MgAgAs-type ErPdSb / DFT-LDA / K_0: 112 GPa